DFT results

Ag(C6H6N4)(PF6) [P-1]
functional: r2SCAN+rVV10
electron DOS effective mass: 3.6 m_e
effective density of states for electrons at T = 300 K: 1.7e+20 per cm³
energy separation between the two lowest conduction bands: 0.57 eV
effective mass of a hole (m*_h): 2.3 m_e
m_dh*: 3.9 m_e
hole effective density of states (Nv) at 300 K: 1.9e+20 per cm³

MnGe2O6 [P42/mnm]
functional: r2SCAN+U
electron DOS effective mass: 3.0 m_e
effective density of states for electrons at T = 300 K: 1.3e+20 per cm³
energy offset of the next same-spin conduction band: 0.00 eV
separation between the spin-up and spin-down conduction band minima: 0.64 eV
effective mass of a hole (m*_h): 1.5 m_e
m_dh*: 0.95 m_e

SrNi2(AsO4)2 [R-3]
functional: r2SCAN+U
electron DOS effective mass: 0.41 m_e
effective density of states for electrons at T = 300 K: 6.7e+18 per cm³
energy offset of the next same-spin conduction band: 0.52 eV
effective mass of a hole (m*_h): 6.9 m_e
m_dh*: 5.8 m_e
hole effective density of states (Nv) at 300 K: 3.5e+20 per cm³

Ag3InHfTe4 [P-43m]
functional: r2SCAN+rVV10
electron DOS effective mass: 1.3 m_e
effective density of states for electrons at T = 300 K: 3.6e+19 per cm³
energy separation between the two lowest conduction bands: 0.47 eV
effective mass of a hole (m*_h): 1.7 m_e
m_dh*: 7.5 m_e
hole effective density of states (Nv) at 300 K: 5.1e+20 per cm³

SrSn4Se5 [Immm]
functional: r2SCAN+rVV10
electron DOS effective mass: 0.41 m_e
effective density of states for electrons at T = 300 K: 6.6e+18 per cm³
energy separation between the two lowest conduction bands: 0.12 eV
effective mass of a hole (m*_h): 0.12 m_e
m_dh*: 0.21 m_e
hole effective density of states (Nv) at 300 K: 2.4e+18 per cm³

PtAu2F8 [P21/c]
functional: r2SCAN
electron DOS effective mass: 2.1 m_e
effective density of states for electrons at T = 300 K: 7.5e+19 per cm³
energy offset of the next same-spin conduction band: 0.11 eV
separation between the spin-up and spin-down conduction band minima: 1.00 eV
effective mass of a hole (m*_h): 6.8 m_e
m_dh*: 7.8 m_e

Ti2GeO6 [Ibam]
functional: r2SCAN
electron DOS effective mass: 2.8 m_e
effective density of states for electrons at T = 300 K: 1.2e+20 per cm³
energy separation between the two lowest conduction bands: 0.00 eV
effective mass of a hole (m*_h): 5.6 m_e
m_dh*: 8.8 m_e
hole effective density of states (Nv) at 300 K: 6.5e+20 per cm³

Ra2PaAmO6 [Fm-3m]
functional: r2SCAN
electron DOS effective mass: 5.7 m_e
effective density of states for electrons at T = 300 K: 3.4e+20 per cm³
energy offset of the next same-spin conduction band: 0.83 eV
effective mass of a hole (m*_h): 18 m_e
m_dh*: 26 m_e
hole effective density of states (Nv) at 300 K: 3.3e+21 per cm³